GGA-PBEsol predicts that hexagonal CoAg (space group P-6m2, #187) (-1.2% uniaxial strain parallel to [1-100]) has a net magnetic moment μ of 0.88 μB/atom.
PW91 gives rutile VO2 (space group P42/mnm, #136) (-1% uniaxial strain parallel to [001]) a net magnetic moment μ of 0.33 μB/atom.
optB88-vdW gives HfPtVTe6 (space group P3m1) a net magnetic moment μ of 0.17 μB/atom.
Experimentally, Ni (Fm-3m) has a saturation moment per atom of 0.606 μB (fcc, 0 K). AM05 predicts that Ni has a net magnetic moment μ of 0.63 μB/atom.
optB86b-vdW gives tetragonal BaMnSb2 (space group I4/mmm, #139) ([001] axis strained by +1.5%, remaining dimensions unchanged) a net magnetic moment μ of 0.00 μB/atom.
r²SCAN gives tetragonal K2ReF4Cl2 (space group P4/mmm, #123) (external pressure of 6 GPa) a net magnetic moment μ of 0.24 μB/atom.
GGA-PBE predicts that cubic LiMn2Te4 (space group Fd-3m, #227) (FM spin arrangement) has a net magnetic moment μ of 1.00 μB/atom.
GGA-PBE predicts that cubic Ni4N (biaxial ε_∥ = +0.5%, (110) plane) has a net magnetic moment μ of 0.36 μB/atom.
GGA-PBE predicts that tetragonal BaCaCr2O6 (space group P4/mmm, #123) (-3% equibiaxial strain in (001), other strain components zero) (remark: not the ground state; doubtful) has a net magnetic moment μ of 0.39 μB/atom.
r²SCAN predicts that tetragonal CaPdCoSb2 (space group I-4m2, #119) (keeping the CaPdCoAs2 lattice) has a net magnetic moment μ of 0.00 μB/atom.
RPBE gives tetragonal BaCr2As2 (space group I4/mmm, #139) a net magnetic moment μ of 0.00 μB/atom.
r²SCAN gives orthorhombic CuSn3O4 (space group Pmm2, #25) (external pressure of 4.5 GPa) a net magnetic moment μ of 0.00 μB/atom.